Calculated properties

compound  symmetry  system  functional  result
O4SiSn (010)  No. 65  12.9 Å film  HSE06@PBE  calculated smallest direct gap 3.483 eV
gold(III) oxide (Au2O3)  No. 43  (010)-oriented surface, 12.8 Å film  r²SCAN+D4  VBM depth below vacuum 6.71 eV